DFT results

compound; space group; system; functional; result
TaSc4C4 (11-2) surface; C2/m; -; PBEsol; E_surf 1.4 J/m2
RuOsTe4; P212121; (001) surface; r2SCAN+rVV10; valence band maximum below the vacuum level 4.7 eV
NbHf2ScC3N; Pmma; ion: Cu, by: interstitial, directions: 1; a learned potential (on structures that it relaxed and DFT didn't); ML-potential diffusion barrier for interstitial copper along the most favourable path 1.58 eV
Tl2Pt; I4/mcm; -; r2SCAN+rVV10; net magnetic moment μ 0.0 μ_B/atom
Pd4LaB (011) surface; Pnma; -; r2SCAN; work function Φ 3.1 eV
Tm3NdS6; P21/m; -; r2SCAN; volume 23 Å3/atom
Ca2PdAu; Amm2; -; r2SCAN; "ρ 6.56 g/cc; energy relative to competing phases -11 meV per atom; cohesive energy Ec 3.71 eV/atom; density of states at the Fermi level 0.38 per eV per atom"
Hf5BSb3; P63/mcm; (11-20) surface; r2SCAN; work function Φ 4.2 eV
Sr23O26; P4/mmm; -; r2SCAN; calculated band gap 0.0 eV
GaIn5Rh3Te; Fmm2; -; r2SCAN; "ρ 8.82 g/cc; energy relative to competing phases 88 meV per atom; cohesive energy Ec 3.76 eV/atom; density of states at the Fermi level 0.27 per eV per atom"
AlNaSiTeSe3; P1; -; r2SCAN+rVV10; volume 28 Å3/atom
AlZnHfGe; Pmmm; -; r2SCAN; "ρ 8.60 g/cc; cohesive energy Ec 4.11 eV/atom; density of states at the Fermi level 0.359 per eV per atom"
Ga6CoBa (111) surface; P4/mmm; -; r2SCAN; work function Φ 3.2 eV
SrZn2N2; P-3m1; elements: metals; HSE06; formation energy of the most stable exchange antisite pair 3.43 eV
Sn3CrAg4Te8 (11-20) surface; R-3m; -; r2SCAN; E_surf 0.3 J/m2
HgZr2ScB5; P-3m1; -; r2SCAN; volume 12 Å3/atom